First-principles data

DFT (r2SCAN) gives In2Co2La2C (C2/m) a partial DOS of La 5d states at EF per eV and La atom of 0.56, a partial DOS of La 4f states at EF per eV and La atom of 0.074, a partial DOS of Co 3d states at EF per eV and Co atom of 0.81, a partial DOS of In 5s states at EF per eV and In atom of 0.032, a partial DOS of In 5p states at EF per eV and In atom of 0.50 and a partial DOS of C 2p states at EF per eV and C atom of 0.27.
DFT (r2SCAN) predicts that IrNi5 (Cm) has a partial DOS of Ni 3d states at EF per eV and Ni atom of 1.34 and a partial DOS of Ir 5d states at EF per eV and Ir atom of 1.02.
r²SCAN+rVV10 predicts that Ta3MoSeS7 (R3m) has a partial DOS of Ta 5d states at EF per eV and Ta atom of 1.29, a partial DOS of Mo 4d states at EF per eV and Mo atom of 0.17, a partial DOS of Se 4p states at EF per eV and Se atom of 0.015 and a partial DOS of S 3p states at EF per eV and S atom of 0.17.
DFT (r2SCAN) gives Sn6Mg5Ca (Immm) a partial DOS of Ca 3d states at EF per eV and Ca atom of 0.40, a partial DOS of Sn 5s states at EF per eV and Sn atom of 0.067 and a partial DOS of Sn 5p states at EF per eV and Sn atom of 0.45.
DFT (r2SCAN) gives AlGaCu (P4/nmm) a partial DOS of Cu 3d states at EF per eV and Cu atom of 0.066, a partial DOS of Ga 4s states at EF per eV and Ga atom of 0.068, a partial DOS of Ga 4p states at EF per eV and Ga atom of 0.29 and a partial DOS of Al 3p states at EF per eV and Al atom of 0.30.
DFT (r2SCAN) gives Ni9MoGe2 (P4/mmm) a partial DOS of Mo 4d states at EF per eV and Mo atom of 2.16, a partial DOS of Ni 3d states at EF per eV and Ni atom of 0.68, a partial DOS of Ge 4s states at EF per eV and Ge atom of 0.015 and a partial DOS of Ge 4p states at EF per eV and Ge atom of 0.40.
DFT (r2SCAN) predicts that Ni2Se3 (R-3c) has a partial DOS of Ni 3d states at EF per eV and Ni atom of 0.54 and a partial DOS of Se 4p states at EF per eV and Se atom of 0.41.
DFT (r2SCAN) gives Ru5Si3 (P6_3/mcm) a partial DOS of Ru 4d states at EF per eV and Ru atom of 0.79 and a partial DOS of Si 3p states at EF per eV and Si atom of 0.068.
r²SCAN+rVV10 gives PdSb4 (P21/c) a partial DOS of Pd 4d states at EF per eV and Pd atom of 0.27, a partial DOS of Sb 5s states at EF per eV and Sb atom of 0.064 and a partial DOS of Sb 5p states at EF per eV and Sb atom of 0.29.
DFT (r2SCAN) gives Mg3Ca4 (P6/mmm) a partial DOS of Ca 3d states at EF per eV and Ca atom of 0.77.
DFT (r2SCAN) gives CuPaSi (P6_3/mmc) a partial DOS of Pa 6d states at EF per eV and Pa atom of 0.22, a partial DOS of Pa 5f states at EF per eV and Pa atom of 0.92, a partial DOS of Cu 3d states at EF per eV and Cu atom of 0.046 and a partial DOS of Si 3p states at EF per eV and Si atom of 0.030.
DFT (r2SCAN) gives La2FeRuAs2O2 (P-4m2) a partial DOS of O 2p states at EF per eV and O atom of 0.005.
DFT (r2SCAN) gives LiCuAu2 (P4/mmm) a partial DOS of Cu 3d states at EF per eV and Cu atom of 0.098 and a partial DOS of Au 5d states at EF per eV and Au atom of 0.075.
DFT (r2SCAN) predicts that CaPd2Zn2 (I4/mmm) has a partial DOS of Ca 3d states at EF per eV and Ca atom of 0.27, a partial DOS of Pd 4d states at EF per eV and Pd atom of 0.14 and a partial DOS of Zn 3d states at EF per eV and Zn atom of 0.007.
r²SCAN+rVV10 gives ordered CoTe1.5Se0.5 (C2/m) a partial DOS of Co 3d states at EF per eV and Co atom of 0.59, a partial DOS of Te 5s states at EF per eV and Te atom of 0.014, a partial DOS of Te 5p states at EF per eV and Te atom of 0.40 and a partial DOS of Se 4p states at EF per eV and Se atom of 0.43.
DFT (r2SCAN) predicts that type-I clathrate Ba3NaSi23 has a partial DOS of Ba 5d states at EF per eV and Ba atom of 0.74 and a partial DOS of Si 3p states at EF per eV and Si atom of 0.23.
DFT (r2SCAN) predicts that CuCoSb (P4/nmm) has a partial DOS of Co 3d states at EF per eV and Co atom of 0.54, a partial DOS of Cu 3d states at EF per eV and Cu atom of 0.098, a partial DOS of Sb 5s states at EF per eV and Sb atom of 0.022 and a partial DOS of Sb 5p states at EF per eV and Sb atom of 0.28.
DFT (r2SCAN) predicts that Pd4RhFe4 (I4/mmm) has a partial DOS of Fe 3d states at EF per eV and Fe atom of 0.62, a partial DOS of Rh 4d states at EF per eV and Rh atom of 0.51 and a partial DOS of Pd 4d states at EF per eV and Pd atom of 0.18.
DFT (r2SCAN) gives ZnCoSc2 (P4/mmm) a partial DOS of Sc 3d states at EF per eV and Sc atom of 0.57, a partial DOS of Co 3d states at EF per eV and Co atom of 0.18 and a partial DOS of Zn 3d states at EF per eV and Zn atom of 0.014.
DFT (r2SCAN) predicts that ZnAu2Ag2 (C2/c) has a partial DOS of Ag 4d states at EF per eV and Ag atom of 0.043, a partial DOS of Au 5d states at EF per eV and Au atom of 0.067 and a partial DOS of Zn 3d states at EF per eV and Zn atom of 0.005.
DFT (r2SCAN) gives Al3V4 (I4/mmm) a partial DOS of V 3d states at EF per eV and V atom of 0.75 and a partial DOS of Al 3p states at EF per eV and Al atom of 0.12.
r²SCAN+U predicts that La8CoMn7O24 (Pm-3m) has a partial DOS of La 5d states at EF per eV and La atom of 0.002, a partial DOS of La 4f states at EF per eV and La atom of 0.002, a partial DOS of Co 3d states at EF per eV and Co atom of 0.15, a partial DOS of Mn 3d states at EF per eV and Mn atom of 0.22 and a partial DOS of O 2p states at EF per eV and O atom of 0.049.
DFT (r2SCAN) gives Ni8Sc3Y (P3m1) a partial DOS of Y 4d states at EF per eV and Y atom of 0.43, a partial DOS of Sc 3d states at EF per eV and Sc atom of 0.47 and a partial DOS of Ni 3d states at EF per eV and Ni atom of 0.62.
DFT (r2SCAN) predicts that PtIr2Ni (I-4m2) has a partial DOS of Ni 3d states at EF per eV and Ni atom of 1.01, a partial DOS of Ir 5d states at EF per eV and Ir atom of 0.74 and a partial DOS of Pt 5d states at EF per eV and Pt atom of 0.49.
DFT (r2SCAN) predicts that Zn5AgZr6 (Immm) has a partial DOS of Zr 4d states at EF per eV and Zr atom of 0.88, a partial DOS of Ag 4d states at EF per eV and Ag atom of 0.14 and a partial DOS of Zn 3d states at EF per eV and Zn atom of 0.008.
DFT (r2SCAN) predicts that Au3Pd9La (C2/m) has a partial DOS of La 5d states at EF per eV and La atom of 0.27, a partial DOS of La 4f states at EF per eV and La atom of 0.015, a partial DOS of Pd 4d states at EF per eV and Pd atom of 0.91 and a partial DOS of Au 5d states at EF per eV and Au atom of 0.32.
DFT (r2SCAN) predicts that Cu2Pt8Pd (C2/m) has a partial DOS of Pd 4d states at EF per eV and Pd atom of 1.17, a partial DOS of Pt 5d states at EF per eV and Pt atom of 1.23 and a partial DOS of Cu 3d states at EF per eV and Cu atom of 0.37.
DFT (r2SCAN) predicts that Ti4NbZn (C2/m) has a partial DOS of Ti 3d states at EF per eV and Ti atom of 1.07, a partial DOS of Nb 4d states at EF per eV and Nb atom of 0.61 and a partial DOS of Zn 3d states at EF per eV and Zn atom of 0.018.
DFT (r2SCAN) predicts that CuCaBaGe3 (Fmmm) has a partial DOS of Ba 5d states at EF per eV and Ba atom of 0.18, a partial DOS of Ca 3d states at EF per eV and Ca atom of 0.16, a partial DOS of Cu 3d states at EF per eV and Cu atom of 0.045, a partial DOS of Ge 4s states at EF per eV and Ge atom of 0.006 and a partial DOS of Ge 4p states at EF per eV and Ge atom of 0.15.
DFT (r2SCAN) predicts that Pd3BaSb (Imma) has a partial DOS of Ba 5d states at EF per eV and Ba atom of 0.22, a partial DOS of Pd 4d states at EF per eV and Pd atom of 0.24, a partial DOS of Sb 5s states at EF per eV and Sb atom of 0.030 and a partial DOS of Sb 5p states at EF per eV and Sb atom of 0.44.
DFT (r2SCAN) predicts that TiIr2Pt (P4/mmm) has a partial DOS of Ti 3d states at EF per eV and Ti atom of 0.17, a partial DOS of Ir 5d states at EF per eV and Ir atom of 0.44 and a partial DOS of Pt 5d states at EF per eV and Pt atom of 0.21.
r²SCAN+rVV10 predicts that IrHgBr6 (C2/m) has a partial DOS of Hg 5d states at EF per eV and Hg atom of 0.010, a partial DOS of Ir 5d states at EF per eV and Ir atom of 1.11 and a partial DOS of Br 4p states at EF per eV and Br atom of 0.25.